Computed values

Q: What does DFT-HSE06 give for Cu2Mg11Sb8 in P-1, No. 2?
A: The computed VBM–CBM gap is 0.9 eV.

Q: What does DD-r²SCANH with spin-orbit coupling give for NbTaBaNaO5N in P4mm, No. 99?
A: The computed VBM–CBM gap is 2.8 eV.

Task: estimate the DFT-HSE06 result for Zr6Ba6TlSbO21 in R-3, No. 148.
Answer: computed VBM–CBM gap 4.5 eV

Task: estimate the DD-RSH-CAM with spin-orbit coupling result for TiAlYBaO6 in Pc, No. 7.
Answer: computed VBM–CBM gap 4.4 eV

Q: What does DFT-HSE06 give for MgHgCd2Se4 in I-42m?
A: The computed VBM–CBM gap is 1.6 eV.

Task: estimate the DFT-HSE06 result for NaInSn3Ge2 in C2.
Answer: computed VBM–CBM gap 0.3 eV

Q: What does HSE06+D3 give for GaTeCl in Pnnm, No. 58?
A: The computed VBM–CBM gap is 3.0 eV.

Task: estimate the r²SCANh result for Hf6Al6Ga6ScLa6Ca6SbO48 in R-3, No. 148.
Answer: computed VBM–CBM gap 3.0 eV

Q: What does DFT-r2SCAN give for Sc4MgHfOs4 in P4/m?
A: The computed VBM–CBM gap is 0.0 eV.

Task: estimate the DFT-r2SCAN result for SnCo3Hf3Sb2 in Imm2, No. 44.
Answer: computed VBM–CBM gap 0.0 eV

Measurements on SnO2 (tetragonal) find a band gap of 3.6 eV (bulk value).
Q: What does G0W0 with spin-orbit coupling give for pyrite-type tin dioxide?
A: The computed VBM–CBM gap is 2.9 eV.

Task: estimate the HSE06+D3 result for MgGe4Se2 in R-3m, No. 166.
Answer: computed VBM–CBM gap 0.9 eV

Q: What does DFT-HSE06 give for Al2CdSiN4 in Pnma, No. 62?
A: The computed VBM–CBM gap is 3.9 eV.

Task: estimate the DFT-r2SCAN result for MnAlB4 in P6/mmm.
Answer: computed VBM–CBM gap 0.0 eV

Q: What does DFT-HSE06 give for Be2GeSiN4 in P-4m2, No. 115?
A: The computed VBM–CBM gap is 4.7 eV.

Task: estimate the r²SCAN+rVV10 result for CdHgAs4 in C2221, No. 20.
Answer: computed VBM–CBM gap 0.3 eV